Crystal	Space group	System	Theory	Result
TiReTc	Cmcm	wavelength: 633, thickness: 10	DFT-PBEsol	b* component in CIE L*a*b* color space -1; chroma 2; flat-surface solar absorptance 38 %; daylight transmittance at a film thickness of 10 nm 11 %; spectral width of the hyperbolic region 0.00 eV; variation of reflectance R with polarisation at 633 nm 1 points
A15 Ta3Ge	Pm-3n	-	DFT (r2SCAN)	E_f -0.20 eV/atom